{"formula": "lanthanum palladium gallium germanide (LaPdGaGe₂)", "sg": "I4̄m2", "xc": "r²SCAN", "ε′(633 nm)": 2.4, "dielectric loss factor ε″ at 633 nm wavelength": 22}
{"formula": "Pd2Ag5Ga", "sg": "Pbam", "xc": "r²SCAN", "ε′(633 nm)": -13, "dielectric loss factor ε″ at 633 nm wavelength": 8.7}
{"formula": "strontium platinum nitride (Sr₈PtN₄)", "sg": "R3̄m", "xc": "r2SCAN+rVV10", "ε′(633 nm)": 6.0, "dielectric loss factor ε″ at 633 nm wavelength": 5.9}
{"formula": "BaPd2Bi2", "sg": "P4/nmm", "xc": "r2SCAN+rVV10", "ε′(633 nm)": -5.0, "dielectric loss factor ε″ at 633 nm wavelength": 7.3}
{"formula": "gold bismuth arsenide (AuBi₂As)", "sg": "R3m", "xc": "r2SCAN+rVV10", "ε′(633 nm)": -27, "dielectric loss factor ε″ at 633 nm wavelength": 30}
{"formula": "intermetallic Sr₄PdAg₃", "sg": "Pmm2", "xc": "r²SCAN", "ε′(633 nm)": -7.3, "dielectric loss factor ε″ at 633 nm wavelength": 11}
{"formula": "intermetallic LuNiSn", "sg": "Pnma", "xc": "r²SCAN", "ε′(633 nm)": 1.9, "dielectric loss factor ε″ at 633 nm wavelength": 17}
{"formula": "GdPdPtIn", "sg": "P63mc", "xc": "r²SCAN", "ε′(633 nm)": -3.7, "dielectric loss factor ε″ at 633 nm wavelength": 9.3}
{"formula": "Y3Mg4Cu4", "sg": "Immm", "xc": "r²SCAN", "ε′(633 nm)": -9.5, "dielectric loss factor ε″ at 633 nm wavelength": 16}
{"formula": "intermetallic Sc₄Ir₂CuZn", "sg": "R3̄m", "xc": "r²SCAN", "ε′(633 nm)": -0.44, "dielectric loss factor ε″ at 633 nm wavelength": 9.8}
{"formula": "intermetallic TiFe₄Au", "sg": "F4̄3m", "xc": "r²SCAN", "ε′(633 nm)": -5.2, "dielectric loss factor ε″ at 633 nm wavelength": 24}
{"formula": "barium yttrium hafnium oxide (Ba₂YHfO₆)", "sg": "Fm3̄m", "xc": "r²SCAN", "ε′(633 nm)": 2.7, "dielectric loss factor ε″ at 633 nm wavelength": 0.11}